Calculated properties

Task: estimate the GGA-PBEsol result for Hf substituting for Ti in TiNi3As4 (space group P-3m1) (1 in 4).
Answer: DOS near EF (about ±0.4 eV) 0.493 states/eV per atom

Task: estimate the r²SCAN result for a neutral palladium-site vacancy in BaPd2As2 (space group No. 10) (30-atom host supercell).
Answer: DOS near EF (about ±0.4 eV) 0.346 states/eV per atom

Task: estimate the r²SCAN result for In substituting for Si (next to 4 Mo, 5 Si and 1 Ta) in TaWMo2Si8 (space group Pmmm) (12.5% In).
Answer: DOS near EF (about ±0.4 eV) 0.286 states/eV per atom

Q: What does PBE+D3(BJ) give for a neutral tungsten-site vacancy in NbWSSe3 (space group No. 156) (24-atom host supercell)?
A: The DOS near EF (about ±0.4 eV) is 0.690 states/eV per atom.

Q: What does r²SCAN give for Zr substituting for Hf (site 1 of 2) in Hf3Si3P8 (space group Imm2) (1 in 6)?
A: The DOS near EF (about ±0.4 eV) is 0.291 states/eV per atom.

Q: What does r²SCAN give for tungsten at the titanium position in ordered Zr0.5Ti0.5N (space group No. 166) (substitution level 1/7)?
A: The DOS near EF (about ±0.4 eV) is 0.401 states/eV per atom.

Task: estimate the r²SCAN result for HfVH4 (space group No. 166).
Answer: DOS near EF (about ±0.4 eV) 0.317 states/eV per atom, degree of spin polarisation around EF 25.69 % and largest on-site spin moment 1.808 Bohr magnetons

Task: estimate the LDA result for ordered Nb0.8Ta0.2C (space group No. 38).
Answer: DOS near EF (about ±0.4 eV) 0.765 states/eV per atom

Task: estimate the GGA-PBE result for In3Sn (space group No. 139).
Answer: DOS near EF (about ±0.4 eV) 0.467 states/eV per atom, maximum zone-centre phonon frequency ω_max of the modelled cell 101.7 cm^-1, direction-averaged ωp 8.840 eV, ħω_p,ab 8.579 eV, c-axis unscreened plasma energy 9.338 eV and direction-averaged ρλ 8.432 10⁻¹⁶ Ω m²

Q: What does GGA-PBEsol give for Pt3Ag (space group No. 65) (ε_biaxial = +0.5%, strain plane (110))?
A: The DOS near EF (about ±0.4 eV) is 0.881 states/eV per atom.

Q: What does GGA-PBEsol give for h-TiAl2?
A: The DOS near EF (about ±0.4 eV) is 0.485 states/eV per atom.

Q: What does r²SCAN give for NbMoAl10 (space group No. 149)?
A: The DOS near EF (about ±0.4 eV) is 0.372 states/eV per atom.